Crystal & Symmetry & Case & Method & Remark & Result & expt. \\
\hline
Si$_{6}$V$_{2}$W & No. 21 & - & PBEsol+DMFT & - & largest local d moment surviving at long times in the paramagnet 0.234 μ_B; largest instantaneous d-electron local moment 1.831 μ_B; quasiparticle mass enhancement factor m*/m$_{b}$ 1.190 & - \\
Pb$_{3}$Si$_{2}$Sn$_{5}$ & No. 44 & biaxially strained by -4.5% in the (010) plane & r²SCAN & - & largest Si–ligand distance in the first coordination shell 2.708 Å; strain component in the direction normal to (010) 4.428 % & - \\
CoGaMgO$_{4}$ & No. 74 & - & r²SCAN & - & onset of the high-absorption region (α ≥ 10/μm) 2.940 eV; R(589 nm) 18.10 %; n at 589 nm 2.455; Im(ñ) at 589 nm 0.233; n at 193 nm 1.267; Im(ñ) at 193 nm 1.174 & - \\
OsRb$_{3}$S$_{4}$ & No. 139 & - & GGA-PBEsol & - & electronic density of states near the Fermi level (within about 0.2 eV) 0.729 states/eV per atom; spin polarisation near the Fermi level 30.51 %; largest atomic spin magnetic moment 0.402 μ_B & - \\
HfO$_{9}$Sc$_{2}$Sr$_{3}$ & No. 164 & - & MACE-MPA-0 (machine-learned potential) & - & mean atomic volume 14.1 Å³ per atom & - \\
Ti2Sn3S5Se5 & Cm & - & PET-OMat-S+D3(BJ) (machine-learned potential) & without LO-TO splitting & maximum zone-center phonon frequency (no LO-TO splitting) 356 cm^-1 & - \\
K2PdF3I & Amm2 & - & SevenNet-l3i5 (machine-learned potential) & - & arithmetic mean of the Voigt and Reuss shear moduli 7.57 GPa; VRH Young's modulus 20.00 GPa; polycrystalline Poisson's ratio ν (Hill average) 0.321; polycrystalline longitudinal elastic wave velocity v$_{l}$ 2.689 km s⁻¹; transverse wave speed c$_{T}$ in a polycrystalline solid 1.382 km s⁻¹; Debye temperature from elastic constants 164.3 K & - \\
AuBi$_{4}$Pd$_{2}$ & No. 166 & - & r²SCAN & - & lattice parameter along the a axis 4.602 Å; length of lattice vector c 28.76 Å; density 11.76 g cm⁻³; average nearest-neighbor distance 2.852 Å; shortest Pd–neighbor distance in the first coordination shell 2.788 Å; largest Pd–ligand distance in the first coordination shell 3.043 Å & - \\
ordered In$_{0.5}$Al$_{0.5}$Sb & No. 160 & biaxially strained by -2% in the (0001) plane & rev-vdW-DF2 & without LO-TO splitting & maximum zone-center phonon frequency (no LO-TO splitting) 302 cm^-1 & - \\
Cl$_{2}$Mg & - & nanosheet, +1% equibiaxial in-plane strain & WC & - & hole effective mass (harmonic mean over directions) 1.003 mₑ; strain energy 1.143 meV atom⁻¹; average in-plane stress (tensile positive) 0.457 N/m & - \\
lithium niobate-type MgO$_{3}$Ti & - & under uniaxial strain of +1.5% in the [1$\bar{1}$00] direction & PBEsol+U & - & calculated energy gap 3.80 eV & unstrained MgO3Ti (R-3): band gap 3.7 eV (298 K) \\
Ti4Mg3 & I4/mmm & - & EAM (force field) & - & elastic stiffness coefficient c$_{44}$ 39.83 GPa; polycrystalline Poisson's ratio ν (Hill average) 0.344; polycrystalline longitudinal elastic wave velocity v$_{l}$ 5.998 km s⁻¹; transverse wave speed c$_{T}$ in a polycrystalline solid 2.923 km s⁻¹; Debye temperature from elastic constants 361.3 K & - \\
CrF$_{6}$Tl$_{2}$ & No. 164 & - & GGA-PBEsol & - & transverse wave speed c$_{T}$ in a polycrystalline solid 1.107 km s⁻¹; Debye temperature from elastic constants 149.0 K & - \\
CoPS3 & C2/m & - & DFT-LDA & doubtful: it relaxed to a cell whose proportions differ from the given one's by over 8% & mean atomic volume 16.0 Å³ per atom & - \\
CTe2 & P42/mnm & - & GGA-PBEsol & doubtful: it includes the strain energy of another functional's geometry & heat of formation 1.32 eV per atom & - \\
Al$_{2}$CIn & No. 166 & - & GGA-PBEsol & - & mean atomic volume 15.8 Å³ per atom & - \\
AgEuFS & No. 129 & - & SevenNet-0 (machine-learned potential) & - & arithmetic mean of the Voigt and Reuss shear moduli 21.44 GPa; VRH Young's modulus 57.84 GPa; elastic stiffness coefficient c$_{11}$ 105.8 GPa; elastic stiffness coefficient c$_{12}$ 48.89 GPa; elastic stiffness coefficient c$_{13}$ 47.27 GPa; elastic stiffness coefficient c$_{33}$ 81.26 GPa & - \\
Rb2KNF6 & Fm-3m & - & GGA-PBEsol & - & heat of formation -1.61 eV per atom & - \\
C$_{3}$Hf$_{2}$V$_{2}$ & No. 12 & - & GGA-PBEsol & - & mean atomic volume 11.9 Å³ per atom & - \\
HfS$_{4}$Se$_{4}$Sn$_{3}$ & No. 6 & - & rev-vdW-DF2 & - & mean atomic volume 24.7 Å³ per atom & - \\
Cr5NiS8 & P2/m & - & HSE & doubtful & net spin moment 1.00 μB/atom & - \\
Co$_{2}$Fe$_{2}$Ni$_{2}$Pd & No. 8 & R3m-ordered, unlike-pair fraction 0% & HSE & - & calculated energy gap 0.00 eV & - \\
AlCu$_{4}$Lu$_{5}$ & No. 123 & - & HSE & - & electronic density of states near the Fermi level (within about 0.2 eV) 0.479 states/eV per atom & - \\
InMn$_{2}$O$_{6}$Ta & No. 146 & - & r²SCAN & - & heat of formation -2.33 eV per atom & - \\